Calculated properties

r2SCAN+rVV10 run on bromine-passivated (2×1) reconstruction of the silicon (001) surface, outside the reaction site, reaction SiHCl3(g) → SiHCl2* + Cl* (dissociative adsorption) at the two atoms of one dimer (bare Si and bare Si), 2.36 nm² surface cell (remark: not checked against measurements) finished: ΔE_ads before reaction (negative if bound) = -0.58 eV, energy of reaction, from isolated reactants to product = -1.99 eV
PBE0-D3(BJ)//ωB97X-D3(BJ) run on dissociative attachment process e + C₆HF₅ → H + C₆F₅⁻ in the gas phase, parent molecule: pentafluorobenzene (remark: not checked against measurements) finished: thermodynamic threshold (T = 0 K) = 1.92 eV
rev-vdW-DF2 run on H₂* + Cl* → HCl* + H* over Ru(0001) at an Cl precoverage of 6.9 per nm², surface cell area 1.02 nm² (remark: this method missed its lab check on clean surfaces' barriers) finished: energy barrier measured from the isolated adsorbed reactants = 1.04 eV
HSE06 on r2SCAN geometries run on amorphous InGaZnO4 (cooled at 270 K/ps), In atom (bonded to 5 O; to 6 O without the defect; 2.36 Å from the defect) at an O vacancy (charge +2; the missing O was bonded to 2 In and 2 Zn; nearest metals In at 2.4 Å, Zn at 2.4 Å, In at 2.4 Å, Zn at 2.5 Å and Zn at 3.2 Å) (remark: such values missed their lab check, which had only other elements; a learned potential made the glass) finished: nuclear quadrupole interaction constant C_Q(¹¹⁵In) = -307 MHz
ωB97M-V/SMD//B3LYP-D4 with 12 explicit outer waters run on monocation [La(C₆H₄O₂)(H₂O)₆]⁺ in water solution, dodecahedral, singlet, ligand bound by 2 phenolic O; ligand, in any protonation state: catecholate finished: sum of IAO charges on the outer-shell water molecules = 0.12 e
rev-vdW-DF2 run on CH₂CHCH₂* on Mo(111), surface cell area 1.2 nm² finished: Φ at 0.8 adsorbates per nm² = 4.04 eV, average net Bader charge on each adsorbate at 0.8 nm^-2 = -0.73 e, Φ at 1.7 adsorbates per nm² = 3.90 eV, average net Bader charge on each adsorbate at 1.7 nm^-2 = -0.88 e, Φ at 2.5 adsorbates per nm² = 3.75 eV, average net Bader charge on each adsorbate at 2.5 nm^-2 = -0.88 e
r2SCAN+rVV10 run on amorphous SiO2 with 4.1 OH per nm², reaction O-[C5H13O2Si]* + Mo(NtBu)2(NMe2)2 → O-Mo(NtBu)2(NMe2)* + [C5H13O2Si]NMe2 (Mo(NtBu)2(NMe2)2 = bis(tert-butylimido)bis(dimethylamido)molybdenum) at a full inhibitor layer of trimethoxy(propyl)silane (bound by Si(nPr)(OMe)3 + H* → SiC5H13O2* + CH4O; 2.8 per nm²), less one molecule per cell,, 1.45 nm² cell (remark: not checked against measurements; one patch of a glass that a learned potential made; the separated products may be too high; the slab has a lower form) finished: ΔE_rxn (separated reactants → separated products) = 0.66 eV
scalar-relativistic r2SCAN run on an isolated pair of neutral He and Se atoms, lowest electronic state found, spin-unrestricted finished: total spin squared ⟨S²⟩ at an interatomic distance of 0.7 Å = 0.00, total spin squared ⟨S²⟩ at an interatomic distance of 0.8 Å = 0.00, total spin squared ⟨S²⟩ at an interatomic distance of 0.9 Å = 0.00, total spin squared ⟨S²⟩ at an interatomic distance of 1 Å = 0.00, total spin squared ⟨S²⟩ at an interatomic distance of 1.1 Å = 0.00, total spin squared ⟨S²⟩ at an interatomic distance of 1.2 Å = 0.00
r2SCAN+rVV10//rev-vdW-DF2 run on H-transfer step from adsorbed CH₃CHCH to the Cu(111) surface, CH₃CHCH* → CH₃CCH* + H* (remark: the same calculation in rev-vdW-DF2 missed its lab check) finished: activation energy (E_a) relative to the adsorbed reactant state = 0.77 eV
DFT-HSE06 run on monoclinic HfO2 (space group P21/c), W on Hf's site, charge +1, spin 1/2, about C1 symmetry, nucleus: O with 1 W at 1.91 Å and 2 Hf at 2.15 to 2.19 Å, 1.91 Å from the atom with the most spin finished: oxygen-17 hyperfine interaction tensor eigenvalue closest to zero = 6.69 MHz, intermediate-magnitude principal value of the ¹⁷O hyperfine tensor = -8.49 MHz, ¹⁷O principal hyperfine coupling constant (largest in magnitude) = 12.8 MHz, core-polarisation term of the isotropic ¹⁷O HFCC = 0.75 MHz
PBE0-D3(BJ) run on gas-phase reaction YCl2I → YCl2 + I finished: Y-I bond length to the leaving ligand in the reactant = 2.813 Å, summed Wiberg-Mayer bond order to the departing ligand = 1.01, compliance-based force constant of the bond that breaks = 135 N/m, net Bader charge on the leaving group in the reactant = -0.68 e, D_e to unrelaxed fragments = 399 kJ/mol
rev-vdW-DF2//r2SCAN+rVV10 run on hydroxylated ZrO₂(1̄11) in the monoclinic phase, with 4.5 bridging OH/nm², reaction C4H12NSi* + H2O → C4H13NOSi + H* at a full inhibitor layer of bis(dimethylamino)dimethylsilane (bound by SiMe2(NMe2)2 + H* → SiC4H12N* + C2H7N; 2.3 per nm²), 1.33 nm² supercell (remark: r2SCAN+rVV10 missed its lab check on layers' densities and losses) finished: E(adsorbed products) − E(separated reactants) = 0.12 eV, ΔE_rxn (separated reactants → separated products) = 1.02 eV, net reaction energy with reactants and products at infinite separation and the surface annealed = 0.85 eV, E_des of the gaseous product = 0.90 eV
transition-state theory on r2SCAN+rVV10 run on OH-covered wurtzite CoO(0001) (5.7 bridging OH/nm²) as a model for the native oxide on Co, reaction [C2H3O2]* + HfCl4 → Cl* + [C2H3O2]HfCl3* at a full inhibitor layer of acetic acid (bound by AcOH + OH* → C2H3O2* + H2O; 5.7 per nm²), 1.40 nm² periodic slab, gas held at 10 Pa (remark: not checked against measurements; a higher saddle may lie on the way; an unconfirmed saddle; with estimated vibrations) finished: Arrhenius activation energy of the reaction from the adsorbed state at 250 °C = 0.17 eV, log10(A / s⁻¹) for the reaction from the adsorbed state at 250 °C = 13.1, base-10 logarithm of the unimolecular rate constant from the adsorbed state in s⁻¹ at 250 °C = 11.4, log10(forward TOF / s⁻¹) at 250 °C, without the back reaction = 2.2
RPBE//rev-vdW-DF2 run on MoO₂Cl₂* → MoO₂Cl* + Cl* on O-precovered, Si-terminated tetragonal MoSi₂(112) (12.1 O/nm²), surface cell area 1.24 nm² (remark: this method puts whole depositions too far uphill; the surface itself rearranges; an adsorbed state may be short-lived; it may split as it lands; the layer rearranges into a higher form than its reference, and a lower one may exist; the layer has a lower arrangement that the search missed; may include a further rebuilding of the surface) finished: ΔE_r (each adsorbed species calculated separately) = 1.36 eV
LDA on r2SCAN geometries run on hexagonal GaP (space group P6₃mc), I2-type BSF on (0001) finished: planar fault energy = -49.7 mJ/m²
DD-PBE0 on HSE06 geometries run on beta-Si₃N₄, silicon vacancy (V_Si), charge -3, spin 1/2, about Cs symmetry, nucleus: Si with 4 N at 1.66 to 1.76 Å, 3.7 Å from the atom with the most spin, mean of 2 alike (remark: the isotropic part lacks core polarization) finished: isotropic part of the ²⁹Si hyperfine tensor = 2.08 MHz, anisotropic part b of the silicon-29 hyperfine interaction (where A∥ = a + 2b) = -1.16 MHz